Calculated properties

Crystal, Symmetry, System, Functional, Remark, Result
gas-phase EI fragmentation pathway GaF2(NH2) + e⁻ → [GaF2]⁺ + NH2 + 2e⁻, -, -, ωB97M-V//ωB97X-D3(BJ), not checked against measurements, thermodynamic threshold (T = 0 K) 12.95 eV
a-InGaZnO (In:Ga:Zn = 1:4:1), -, "Ga atom (bonded to 4 O; 3.56 Å from the defect) at interstitial H (charge -1; as a hydroxyl; nearest metals Ga at 2.4 Å, Ga at 2.4 Å, Ga at 2.5 Å, In at 2.7 Å and In at 2.9 Å)", HSE06 on r2SCAN geometries, "such values missed their lab check; a learned potential made the glass; metals trap two of the electrons, and in HSE06 such forms are almost never as stable as charge +1; includes a lasting rearrangement of the glass", ⁷¹Ga NMR quadrupolar coupling parameter C_Q 23.1 MHz
4H-SiC, No. 186, "chlorine substituting for carbon neighboring an interstitial hydrogen atom, 4H polytype, charge -1, C1 but nearly Cs symmetry, local vibrational mode: the 2nd highest of 3", HSE06 at r2SCAN's lattice, -, ν_harm 1443 1/cm
reaction Ru(EtCp)(dmpd)* + O* → Ru(cyclo[C(CH2CH3)CCHCHCH])(dmpd)* + OH* on Ru(10-15), -, "dmpd: 2,4-dimethylpentadienyl", r2SCAN+rVV10//rev-vdW-DF2, this method puts whole depositions too far uphill, ΔE of reaction with adsorbates at infinite separation -1.30 eV